Computed values

Within binary-encounter-Bethe (BEB) theory on G0W0 levels//ωB97X-D3(BJ), gaseous ZnMe(hfac) (name: (hexafluoroacetylacetonato)(methyl)zinc) (remark: not checked against measurements) is found to have an electron energy at the peak of the ionisation cross section of 106 eV. The zinc–hydrogen complex (Zn_Al–Hᵢ) in AlN (aluminum nitride) (M_tot = 1 μ_B at q = +1, M_tot = 0 μ_B at q = 0) was studied in DD-r²SCAN, where its ΔQ in the one-dimensional configuration coordinate diagram (+1/0) equals 1.49 amu^½ Å and its ΔR_max between charge states +1 and 0 equals 0.14 Å. Within PBEsol ΔSCF on r²SCAN+rVV10 geometries, a C atom (bonded to 3 H and C; 3.3 Å above the adsorbate-free surface's top heavy atom) of intact adsorbed acetylacetone (enol) on hydroxylated α-Al₂O₃(1-102) surface with 4.1 terminal and 4.1 bridging OH groups per nm² (areal coverage of 0.82 per square nanometer) (remark: at best metastable, as a reacted form is lower) is found to have an EB(C 1s) (adsorbate-free surface E_vac = 0, calibrated to one experimental line) of 290.84 eV. the surface step AlH(N(CH₃)₂)2* → AlH(N(CH₃)₂)* + N(CH₃)₂* on the Al/Ru-terminated RuAl(110) surface was studied in harmonic transition-state theory on rev-vdW-DF2 (remark: this method missed its lab check on barriers), where its log10(k1/s⁻¹), forward step, T = 200 °C equals 7.2, its log10(k1/s⁻¹), forward step, T = 300 °C equals 8.5, its log10(k1/s⁻¹), forward step, T = 400 °C equals 9.3, its log10 kb (s⁻¹ per site, unit coverages) at 300 °C equals 10.0 and its log₁₀ of the surface reaction probability per collision from the gas phase at 300 °C equals 0.0. Within HSE06 on r²SCAN+rVV10 geometries, the polar Pca2₁ phase of HfO₂ with 6.25 cat.% Er and compensating vacancies on 1.56% of O sites (uniform switching through the tetragonal structure, (001) film, ε_biax = 0%, one quasirandom Hf₃₀Er₂O₆₃ cell) (remark: the tetragonal structure is no minimum here, so the path may pass by others; 4f levels left out) is found to have a theoretical E_gap (at the transition state) of 5.41 eV. Within DD-PBE0 on HSE06 geometries, the boron–phosphorus complex (B_Si–P_Si) in sinoite (disilicon dinitride oxide) (charge +1, spin 1/2, about C1 symmetry, nucleus: N with 3 Si at 1.70 to 1.75 Å, 2.74 Å from the atom with the most spin) (remark: not fully relaxed) is found to have a ¹⁴N isotropic hyperfine coupling constant of 4.74 MHz, a dipolar hyperfine coupling T of ¹⁴N (A∥ = A_iso + 2T) of 2.18 MHz, a ¹⁴N quadrupole coupling constant e²qQ/h of -2.15 MHz and a Voronoi atomic spin population ρ of 0.037 electrons. the reaction Cu(P(CH3)3)(Cp)* → Cu(Cp)* + P(CH3)3* on Cu(111) was studied in harmonic transition-state theory on optB88-vdW//rev-vdW-DF2 (remark: the same calculation in rev-vdW-DF2 missed its lab check on barriers), where its log10(k1/s⁻¹), forward step, T = 200 °C equals 7.4, its log10(k1/s⁻¹), forward step, T = 300 °C equals 8.2, its log10(k1/s⁻¹), forward step, T = 400 °C equals 8.7, its log10 kb (s⁻¹ per site, unit coverages) at 300 °C equals 6.7 and its log₁₀ of the surface reaction probability per collision from the gas phase at 300 °C equals 0.0. A Ga atom (bonded to 4 O; 3.55 Å from the defect) at an O vacancy (charge 0; the missing O was bonded to 1 In and 2 Ga; nearest metals In at 1.5 Å, Ga at 1.8 Å, Ga at 2.5 Å, Ga at 3.0 Å and Ga at 3.6 Å) in amorphous indium-gallium oxide (1:1 In:Ga) was studied in r²SCAN (remark: such values missed their lab check; a learned potential made the glass), where its nuclear quadrupole coupling constant C_Q of ⁷¹Ga equals 14.7 MHz and its η (EFG) equals 0.67. CHCHCCHCHC* → CHCHCCHCH* + C* on Rh(100) was studied in RPBE//rev-vdW-DF2 (remark: not checked against measurements), where its energy of reaction with all species adsorbed separately equals -0.56 eV. A Si atom (in C8H23N2Si; bonded to 2 H and 2 N, and to 2 Ru of the surface) of reacted SiH2(NEt2)2 (turned into C8H23N2Si (with H from the slab, on Ru)) on H/Ru(0001) (1 ML, fcc hollow) (areal coverage of 0.63 per square nanometer) was studied in r²SCAN ΔSCF on r²SCAN+rVV10 geometries (remark: not checked against measurements; other products may be lower), where its core-level Si 2p3/2 binding-energy shift (relative to Si bonded to 2 H and 2 N in gaseous SiH2(NEt2)2, after adding the adsorbate-free surface's work function) equals 0.01 eV, its initial-state part of the Si 2p3/2 shift (relative to Si bonded to 2 H and 2 N in gaseous SiH2(NEt2)2, after adding the adsorbate-free surface's work function) equals 2.78 eV and its final-state (screening) part of the Si 2p3/2 shift (relative to Si bonded to 2 H and 2 N in gaseous SiH2(NEt2)2, after adding the adsorbate-free surface's work function) equals -2.77 eV. the dissociation of adsorbed SiCl₃CH₃ into adsorbed CH₃ and SiCl₃ on the Si-terminated Mo₅Si₃(110) surface was studied in harmonic transition-state theory on RPBE//rev-vdW-DF2 (remark: a lower path, on which other bonds change too, may exist; only an estimate, as no saddle converged), where its log10 kb (s⁻¹ per site, unit coverages) at 300 °C equals -2.3 and its log₁₀ of the surface reaction probability per collision from the gas phase at 300 °C equals -22.4. Within rev-vdW-DF2, an adlayer of cod on Al/Cu-terminated η2-CuAl(001) (axes b < c < a) (1.48 nm² cell, cod: 1,5-cyclooctadiene) (remark: at best metastable in rev-vdW-DF2; a forced packing, past saturation) is found to have a work function at an adsorbate density of 4.7 nm⁻² of 4.04 eV and an adsorbate Bader charge, averaged over the adlayer, at 4.7 adsorbates/nm² of -0.90 e. A Ga atom (bonded to 4 O; to 5 O without the defect; 2.18 Å from the defect) at an O vacancy (charge +2; the missing O was bonded to 3 Ga; nearest metals Ga at 2.2 Å, Ga at 2.5 Å, Ga at 2.6 Å, Ga at 3.1 Å and Zn at 3.1 Å) in amorphous gallium-zinc oxide (5:1 Ga:Zn) was studied in r²SCAN (remark: not checked against measurements; a learned potential made the glass; without the cell's charged background, about 0.2 eV higher per unit of positive charge; with the core hole its sign may differ), where its initial-state ΔBE(Ga 1s) vs. the Ga mean in the defect-free film equals 0.41 eV and its Ga 1s BE shift (initial state only, same atom, defective minus pristine) equals 0.66 eV. Within r²SCAN on HSE06 geometries, a cobalt-on-titanium substitution (Co_Ti) in anatase titanium dioxide (charge 0, spin 1/2, about C2v symmetry, nucleus: Co with 6 O at 1.77 to 1.92 Å, part of the defect and with the most spin) (remark: transition-metal guests' couplings missed their lab check; a lower, rearranged state exists; the orbital term is left out, and may be large; in a test radical the isotropic part was over 25% off the all-electron value) is found to have a ⁵⁹Co Fermi contact coupling constant of -107 MHz and a b(⁵⁹Co) (defined by A∥ = a + 2b) of -150 MHz. An N atom (bonded to H and 2 C, and to Ir of the surface) of intact adsorbed HNEtMe on Ir(111), with a quarter layer of O in fcc hollows (2×2) (coverage 0.98 per nm²) was studied in r²SCAN ΔSCF on r²SCAN+rVV10 geometries (remark: not checked against measurements), where its core-level N 1s binding-energy shift (relative to N bonded to H and 2 C in gaseous HNEtMe, after adding the adsorbate-free surface's work function) equals 0.71 eV, its initial-state part of the N 1s shift (relative to N bonded to H and 2 C in gaseous HNEtMe, after adding the adsorbate-free surface's work function) equals 3.72 eV and its final-state (screening) part of the N 1s shift (relative to N bonded to H and 2 C in gaseous HNEtMe, after adding the adsorbate-free surface's work function) equals -3.01 eV. the reaction Ni(Me-amd)* → Ni(CH3NC(CH3)NCH2)* + H* on Ni/Si-terminated NiSi(010) (axes b < a < c) (Me-amd: N,N'-dimethylacetamidinate) was studied in harmonic transition-state theory on r²SCAN+rVV10//rev-vdW-DF2 (remark: the same calculation in rev-vdW-DF2 missed its lab check on barriers), where its log10(k1/s⁻¹), forward step, T = 200 °C equals 0.6, its log10(k1/s⁻¹), forward step, T = 300 °C equals 2.7, its log10(k1/s⁻¹), forward step, T = 400 °C equals 4.2 and its log10 kb (s⁻¹ per site, unit coverages) at 300 °C equals -4.2. Within r²SCAN+rVV10, the reaction H* + H* → H2(g) (recombinative desorption) at two top atoms that face each other across a trough (In-H and P-H) on otherwise clean (110)-oriented InP surface (surface supercell of 1.47 nm²) is found to have a R(H-H) in the transition-state geometry, new bond of 1.19 Å, a R(In-H) in the transition-state geometry, bond broken of 1.96 Å, a R(P-H) in the transition-state geometry, bond broken of 1.64 Å and a lower bound on ν_imag at the transition state of 1117 cm⁻¹. Within HSE06 on r²SCAN geometries, interstitial Cr at the intrinsic stacking fault on (111) in cubic Si (silicon) [Fd-3m, #227] (in the q = +1 charge state) (remark: not checked against measurements) is found to have an E_seg at the most favorable fault site, negative for attraction to the fault of -0.088 eV and a segregation energy on the site near the fault that is lowest in r2SCAN but not in this method, negative if bound of -0.009 eV. the gas-phase ligand exchange GeH(CH2CH3)3 + Zn(C2H5)2 → Ge(CH2CH3)4 + ZnH(C2H5) was studied in ωB97M-V//ωB97X-D3(BJ) (remark: not checked against measurements), where its activation enthalpy ΔH‡ at 298 K for the singlet pathway from isolated reactants equals 135.1 kJ/mol. An osmium-on-titanium substitution (Os_Ti) in antiferrodistortive strontium titanate (charge +2, spin 1, about C1 symmetry, nucleus: Ti with 6 O at 1.88 to 2.01 Å, 3.94 Å from the atom with the most spin) was studied in DD-PBE0 on HSE06 geometries (remark: not checked against measurements; some of the distortion may be the host's own), where its CQ(⁴⁷Ti) equals 9.62 MHz. the acid dissociation [Au(HSO₄)(H₂O)] ⇌ [Au(SO₄)(H₂O)]⁻ + H⁺ in water (ligand, in any protonation state: sulfate) was studied in ωB97M-V/SMD//B3LYP-D4 with 12 explicit outer waters plus a DLPNO-CCSD(T) correction found without them (remark: the same calculation in ωB97M-V/SMD missed its lab check; the method's mean absolute error on like measurements is 1.9 log units; a species often fell apart among outer waters), where its −log₁₀ Ka (T = 25 °C) equals -3.6. the gas-phase formation of TaH₄Br and HBr from TaH₃Br₂ and H₂ by protonolysis was studied in PBE0-D3(BJ)//ωB97X-D3(BJ) (remark: the same calculation in ωB97M-V missed its lab check on transition metals' reaction enthalpies), where its enthalpy of reaction at 298 K equals 195.1 kJ/mol. the aqueous conversion of [Ba(HO2)(H2O)8]⁺ (capped square antiprismatic, singlet, ligand bound by 1 OH, protonated at coordinated O) to [Ba(HO2)(H2O)8]⁺ (capped square antiprismatic, singlet, ligand bound by 1 O, protonated at O) (ligand, in any protonation state: peroxide) was studied in LC-ωPBE-D3(BJ)/SMD//B3LYP-D4 with no outer waters (remark: not checked against measurements), where its standard ΔG at 25 °C equals 4.7 kJ/mol. Within harmonic transition-state theory on optB88-vdW//rev-vdW-DF2, SiH₃Cl* dissociation to SiH₂Cl* + H* over Si-precovered, Si-terminated tetragonal WSi₂(112) (14.5 adatoms/nm²) (A = 1.24 nm²) (remark: the same calculation in rev-vdW-DF2 missed its lab check on clean surfaces' barriers; the surface itself rearranges; the layer rearranges into a lower form than its reference; an adsorbed state may be short-lived; the search may have missed a lower arrangement of the layer) is found to have a log10(k1/s⁻¹), forward step, T = 200 °C of 8.1, a log10(k1/s⁻¹), forward step, T = 300 °C of 8.7 and a log10(k1/s⁻¹), forward step, T = 400 °C of 9.0.